formula, space group, method, remark, result
CuAlO(AsO4), P21/c, DFT-r2SCAN, -, site-averaged Cu spin moment (incl. induced contributions) 1 Bohr magnetons
LaSe2S, Cmcm, DFT-HSE06, -, computed Eg 0.0 eV
Mg3Zn2Al, Fd-3m, DFT-r2SCAN, -, average Bader volume of Mg 9.7 Å³; average Bader volume of Zn 31.5 Å³; average Bader volume of Al 17.1 Å³
HfZrNb2Ge2, I4mm, DFT-r2SCAN, -, electric field gradient (EFG) Vzz at hafnium nuclei -15.6 ×10²¹ V/m²; (Vxx − Vyy)/Vzz at the Hf site 0.00; magnitude of the Hf quadrupole coupling constant 1274 MHz; highest ν_NQR(Hf) 273 MHz; electric field gradient (EFG) Vzz at zirconium nuclei -5.72 ×10²¹ V/m²; (Vxx − Vyy)/Vzz at the Zr site 0.00
CaIrGe, P21/c, DFT-r2SCAN, -, mean atoms-in-molecules (AIM) charge on Ca 1.40 e; mean atoms-in-molecules (AIM) charge on Ir -1.24 e; mean atoms-in-molecules (AIM) charge on Ge -0.17 e
C8H8BiCl3N4, P-1, r2SCAN+rVV10, -, in-plane me* 4.7 m_e; electron effective mass for density of states calculations 8.6 m_e; effective conduction band density of states (300 K) 6.3e+20 cm⁻³; energy distance from the lowest conduction band to the next 0.11 eV; hole mass 2.2 m_e; in-plane effective mass of holes 1.7 m_e
Pd3Pt4In, I4/mmm, DFT-r2SCAN, -, real part of the relative permittivity at 633 nm -17; imaginary part of the relative permittivity at 633 nm 23
FrCo3O6, C2/m, r2SCAN+U shifted to the HSE06 gap, -, refractive index extrapolated to infinite wavelength 2.31; electronic contribution to the dielectric constant 5.32; real refractive index (589 nm) 2.54; long-wavelength Δn 0.422; double refraction for 589 nm light 0.586; direct absorption edge (α = 1 μm⁻¹) 2.73 eV
Pd6PtZn5, Immm, DFT-r2SCAN, -, interband ε2 at 0.5 eV 58; interband ε2 at 0.75 eV 31; interband ε2 at 1 eV 28; interband ε2 at 1.25 eV 28; interband ε2 at 1.5 eV 28; interband ε2 at 2 eV 18
YAg5S4, Immm, DFT-r2SCAN, elastically unstable, stiffness coefficient c44 12.6 GPa; stiffness coefficient c55 8.8 GPa; stiffness coefficient c66 -16.2 GPa
AmZnSbO, P4/nmm, DFT-r2SCAN, -, ρλ figure of merit along the worst transport axis 130 ×10⁻¹⁶ Ω m²; spin polarisation of the current -32 %
Hf2TiN, Immm, DFT-r2SCAN, -, electric field gradient (EFG) Vzz at hafnium nuclei 15.0 ×10²¹ V/m²; (Vxx − Vyy)/Vzz at the Hf site 0.36; magnitude of the Hf quadrupole coupling constant 1219 MHz; highest ν_NQR(Hf) 258 MHz; electric field gradient (EFG) Vzz at titanium nuclei -8.23 ×10²¹ V/m²; (Vxx − Vyy)/Vzz at the Ti site 0.17